amorphous oxide of Ga and Zn in the atomic ratio 1:1, O atom (bonded to 1 Ga and 2 Zn; 3.42 Å from the defect) at an O vacancy holding two H (charge +2; as one H on metal and a hydroxyl; the missing O was bonded to 2 Ga and 1 Zn; nearest metals Zn at 1.7 Å, Ga at 1.8 Å, Ga at 3.0 Å, Ga at 3.1 Å and Ga at 3.6 Å) by LAK on r²SCAN geometries (remark: such values missed their lab check; a learned potential made the glass; includes a lasting rearrangement of the glass) → NQCC C_Q for ¹⁷O 4.11 MHz
I/Ge(100), coverage 12.5 I nm⁻², adsorbed on the clean p(2×2) buckled-dimer reconstruction, removal of one surface atom as GeI2(g), 1.28 nm² cell by RPBE//r²SCAN+rVV10 (remark: not checked against measurements; a lower structure may exist; a rebuilt layer, which a real surface needn't reach; an upper bound) → removal energy at the easiest site found, with any ligands taken from the surface -0.20 eV
ordered Hf$_{0.5}$Zr$_{0.5}$O$_2$ (Pc), $\mathrm{V_{O}}$–$\mathrm{Ga_{Hf}}$ pair, polar orthorhombic phase, Hf and Zr in alternate (001) planes, charge +2, spin 1/2, on the O site with 2 Hf and 1 Zr at a mean 2.11 Å, about C1 symmetry, nucleus: Ga with 5 O at 1.88 to 2.12 Å, part of the defect, 2.01 Å from the atom with the most spin by HSE06 (remark: the isotropic part lacks core polarization) → isotropic hf interaction constant a of ⁶⁹Ga -65.5 MHz, dipolar hyperfine coupling T(⁶⁹Ga) (A∥ = A$_{iso}$ + 2T) -1.01 MHz
titanium mononitride (Fm$\bar{3}$m), vacancy-mediated Y diffusion, on Ti's site, paired with a vacancy of Ti, rich limits set by the pure elements or spontaneous vacancies, ignoring other compounds by r2SCAN (remark: this method missed its lab check; diffusion in real samples may be far faster) → E$_a$ for diffusion, equilibrium c$_v$, Ti-rich 5.76 eV, E$_a$ for diffusion, equilibrium c$_v$, N-rich 3.55 eV
atomic N on the Si-terminated (112) surface of tetragonal WSi$_2$, the most weakly bound atom of an adsorbed layer of 4.8 N atoms/nm² (4 per cell), with the others left on the surface, most stable site by rev-vdW-DF2 → height h of N above the top atoms of the bare surface 0.31 Å, shortest N–Si distance 1.69 Å, shortest N–W distance 2.14 Å, distance between N and its nearest N neighbour in the adsorbed layer 2.43 Å, partial charge on N from Bader analysis -1.89 e
amorphous oxide of In and Ga in the atomic ratio 2:1, In atom (bonded to 6 O; 3.83 Å from the defect) at interstitial H (charge -1; as H on metal; nearest metals Ga at 1.6 Å, In at 2.3 Å, In at 2.9 Å, In at 3.5 Å and In at 3.6 Å) by r2SCAN (remark: such values missed their lab check, which had only other elements; a learned potential made the glass; usually not the lowest form at this charge; includes a lasting rearrangement of the glass) → ¹¹⁵In NMR quadrupolar coupling parameter C_Q 187 MHz, quadrupolar asymmetry parameter η$_Q$ 0.76
hafnium diboride (P6/mmm), vacancy-mediated Sc diffusion, on Hf's site, paired with a vacancy of Hf by r2SCAN → Bader atomic charge of scandium in the transition-state configuration 1.45 e, μ(Sc) at the transition state 0 μ_B, V$_{rel}$ (saddle point) 3.2 Å3, minimum Sc-B distance at the transition state 2.43 Å, minimum Sc-Hf distance at the transition state 2.66 Å
a-In–Ga–Zn–O with cation ratio In:Ga:Zn = 3:2:1, H atom (of a hydroxyl; nearest O at 0.994 and 1.68 Å; its O has Ga at 2.02 Å (which has 5 O), In at 2.17 Å (6 O), In at 2.21 Å (6 O)) at interstitial H (charge +1; as a hydroxyl; nearest metals Ga at 2.4 Å, Ga at 2.6 Å, Ga at 2.6 Å, In at 2.6 Å and In at 2.9 Å) by LAK on r²SCAN geometries (remark: such values missed their lab check, which had only other elements; a learned potential made the glass) → C_Q(²H) 0.199 MHz, quadrupolar asymmetry parameter η$_Q$ 0.06